Calculated properties

| Compound | Symmetry | Case | Functional | Result |
|---|---|---|---|---|
| InGa₃AlSb₅ | R3m, no. 160 | - | revTPSS | average volume per atom 30.2 Å^3/atom |
| HfS2 | - | sheet | r2SCAN | m_h* (harmonic average over directions) 0.270 m_0 |